Calculated properties

1. Ta2MoC3 (I4/mmm), -3% uniaxial strain along [100]: PET-OMat-S (machine-learned potential) volume 10.8 Å³/atom
2. NaTaS3 (R3c): PBEsol (remark: without LO-TO splitting) highest zone-center phonon 474 cm-1
3. Ag2PbAsI (P3m1), -1.5% biaxial strain in the (0001) plane: PBE+D3 theoretical band gap 0.54 eV
4. ordered Mg0.5Zn0.5F2 (Cmmm), +1.6% uniaxial strain along [010]: PET-MAD-S 1.6 (machine-learned potential) lowest optical phonon at the zone centre (negative if imaginary) 66.96 cm⁻¹